Calculated properties

Task: estimate the HSE06 result for monoclinic (P21/c) HfO2 with Gd on 6.25% and Sc on 6.25% of cation sites and compensating vacancies on 3.12% of O sites (zero stress, one Hf28Gd2Sc2O62 special quasirandom structure (SQS)) (remark: not checked against measurements; 4f levels left out).
Answer: calculated band gap Eg (counting any defect levels) 5.5 eV

Q: What does PBEsol give for wurtzite AlN doped with In (16.7% of all cation sites), with the dopants restricted to alternating c-planes (unstrained Al40In8N48 supercell) (remark: the same calculation in HSE06 missed its lab check)?
A: The calculated band gap Eg (counting any defect levels) is 2.7 eV.

Q: What does LDA give for o-HfO2 (Pca2₁, polar) (in-plane lattice fixed to the polar phase's (101) plane at 0% biaxial strain, most stable orientation of this phase) (remark: not checked against measurements)?
A: The calculated band gap Eg is 4.4 eV.

Q: What does r2SCAN+rVV10 give for bilayer α-In2Se3 with AbBcA BaCcB stacking (tetrahedral sides facing away from each other) (4 GPa out-of-plane compression, bottom-to-top site notation, anions capitalized) (remark: not checked against measurements; a layer's own planes slip at some shifts, so it may keep its form only by symmetry)?
A: The calculated band gap Eg is 0.7 eV.

Task: estimate the rev-vdW-DF2 with spin-orbit coupling result for a 5-layer stack of BN in Ab Bc Cb Bc Cb stacking (stacking written from the bottom layer up, anion sites capitalized) (remark: not checked against measurements).
Answer: calculated band gap Eg 4.1 eV

Task: estimate the HSE06 result for Sc-doped tetragonal (P42/nmc) HfO2 with Sc on 6.25% of cation sites and compensating vacancies on 1.56% of O sites (zero stress, one Hf30Sc2O63 special quasirandom structure (SQS)) (remark: not checked against measurements).
Answer: calculated band gap Eg (counting any defect levels) 5.8 eV

Q: What does HSE06 on r2SCAN+rVV10 geometries give for wurtzite-type AlN with scandium substituted on 8.33% of the cation sites (film orientation (0001), biaxial strain +1%, one Al44Sc4N48 SQS, switching path: uniform, via layered hexagonal)?
A: The calculated band gap Eg (at the transition state) is 3.9 eV.

Task: estimate the HSE06 on r2SCAN+rVV10 geometries result for charge-compensated La/Ge co-doped polar orthorhombic Hf0.5Zr0.5O2 (Pca2_1) with La on 6.25% and Ge on 3.12% of cation sites and vacancies on 1.56% of O sites (zero stress, one Zr15Hf14La2GeO63 special quasirandom structure (SQS)) (remark: not checked against measurements).
Answer: calculated band gap Eg (counting any defect levels) 4.9 eV

Q: What does HSE06 on r2SCAN+rVV10 geometries give for charge-compensated Y/Ga co-doped polar orthorhombic Hf0.5Zr0.5O2 (Pca2_1) with Y on 6.25% and Ga on 6.25% of cation sites and vacancies on 3.12% of O sites (stress-free, single Hf14Zr14Y2Ga2O62 special quasirandom structure, collective polarization reversal through the Pbcm intermediate with oxygen crossing the cation planes)?
A: The calculated band gap Eg (at the transition state) is 5.2 eV.

Task: estimate the r2SCAN result for Ba-doped m-Hf0.5Zr0.5O2 (P21/c), 3.12 cat% Ba, with 1.56% compensating O vacancies (film constrained in plane to the (001) net of the polar phase, biaxially strained by -3%, own lowest-energy orientation, alloy modeled by one Zr16Hf15BaO63 SQS) (remark: not checked against measurements).
Answer: calculated band gap Eg (counting any defect levels) 4.3 eV

Task: estimate the LDA result for layered hexagonal phase of GaN with germanium on 18.8% of the cation sites and a compensating cation-vacancy concentration of 6.25% of those sites, constrained to stay flat (zero stress, one Ga36Ge9N48 special quasirandom structure (SQS)) (remark: the same calculation in HSE06 missed its lab check).
Answer: calculated band gap Eg (counting any defect levels) 1.3 eV

Task: estimate the HSE06 on r2SCAN+rVV10 geometries result for the ilmenite polymorph of PrScO3 (relaxed to zero stress, R-3 symmetry) (remark: not checked against measurements; the ilmenite-type cell's phonons weren't tested; 4f levels left out).
Answer: calculated band gap Eg 5.5 eV